Calculated properties

Compound; Theory; Remark; Result
the gas-phase reaction ScI2 → ScI + I; ωB97M-V//PBE0-D3(BJ); "not checked against measurements; spin-contaminated; a ground state's spin is unsure"; "bond dissociation enthalpy, ΔH_298 344.6 kJ/mol; Gibbs energy change on reaction at 298 K and 1 bar 315 kJ/mol; Gibbs energy change on reaction at 500 K and 1 bar 294 kJ/mol; Gibbs energy change on reaction at 700 K and 1 bar 272 kJ/mol"
gas-phase reaction Si(NHMe)4 → Si(NHMe)3 + NHMe; PBE0-D3(BJ); not checked against measurements; "bond dissociation enthalpy, ΔH_298 421.1 kJ/mol; ΔS_rxn at 298 K and 1 bar 211 J/(mol K)"
the gas-phase reaction Ti(MeCp)Br3 → Ti(MeCp)Br2 + Br; PBE0-D3(BJ); -; "bond dissociation enthalpy, ΔH_298 283.6 kJ/mol; ΔS_rxn at 298 K and 1 bar 151 J/(mol K)"
the gas-phase reaction CoCl2(SMe2) → CoCl2 + Me2S; PBE0-D3(BJ); this method missed its lab check; "bond dissociation enthalpy, ΔH_298 96.1 kJ/mol; ΔS_rxn at 298 K and 1 bar 125 J/(mol K)"
gas-phase reaction AlMe2(vinyl) → AlMe2 + vinyl; r2SCAN-D4//PBE0-D3(BJ); not checked against measurements; bond dissociation enthalpy, ΔH_298 354.1 kJ/mol
gas-phase reaction TaBr2 → TaBr + Br; r2SCAN-D4//PBE0-D3(BJ); "a ground state's spin is unsure; spin-orbit coupling is treated only roughly"; bond dissociation enthalpy, ΔH_298 467.0 kJ/mol
gas-phase reaction TiCp2Cl2 → TiCp2Cl + Cl; PBE0-D3(BJ); -; "bond dissociation enthalpy, ΔH_298 299.4 kJ/mol; ΔS_rxn at 298 K and 1 bar 149 J/(mol K)"
gas-phase reaction SCl → S + Cl; r2SCAN-D4//PBE0-D3(BJ); not checked against measurements; bond dissociation enthalpy, ΔH_298 298.2 kJ/mol
gas-phase reaction HfCl3(StBu) → HfCl3 + StBu; PBE0-D3(BJ); not checked against measurements; "bond dissociation enthalpy, ΔH_298 373.5 kJ/mol; ΔS_rxn at 298 K and 1 bar 175 J/(mol K)"
the gas-phase reaction ScCl3(CO) → ScCl3 + CO; PBE0-D3(BJ); not checked against measurements; "bond dissociation enthalpy, ΔH_298 66.4 kJ/mol; ΔS_rxn at 298 K and 1 bar 132 J/(mol K)"
gas-phase reaction BiH2(OMe) → BiH2 + OMe; ωB97M-V//PBE0-D3(BJ); not checked against measurements; "bond dissociation enthalpy, ΔH_298 222.6 kJ/mol; Gibbs energy change on reaction at 298 K and 1 bar 176 kJ/mol; Gibbs energy change on reaction at 500 K and 1 bar 144 kJ/mol; Gibbs energy change on reaction at 700 K and 1 bar 112 kJ/mol"
the gas-phase reaction W(NH2)5 → W(NH2)4 + NH2; r2SCAN-D4//PBE0-D3(BJ); "not checked against measurements; a ground state's spin is unsure"; bond dissociation enthalpy, ΔH_298 342.9 kJ/mol
gas-phase reaction TiCl3(OtBu) → TiCl2(OtBu) + Cl; CCSD(T)//PBE0-D3(BJ); -; bond dissociation enthalpy, ΔH_298 392.5 kJ/mol
gas-phase reaction Ru(PF3)3 → Ru(PF3)2 + PF3; PBE0-D3(BJ); "this method missed its lab check; a ground state's spin is unsure"; "bond dissociation enthalpy, ΔH_298 168.7 kJ/mol; ΔS_rxn at 298 K and 1 bar 166 J/(mol K)"
gas-phase reaction CrI → Cr + I; ωB97M-V//PBE0-D3(BJ); -; "bond dissociation enthalpy, ΔH_298 252.4 kJ/mol; Gibbs energy change on reaction at 298 K and 1 bar 227 kJ/mol; Gibbs energy change on reaction at 500 K and 1 bar 210 kJ/mol; Gibbs energy change on reaction at 700 K and 1 bar 192 kJ/mol"
gas-phase reaction InH2(OiPr) → InH2 + OiPr; CCSD(T)//PBE0-D3(BJ); not checked against measurements; bond dissociation enthalpy, ΔH_298 343.0 kJ/mol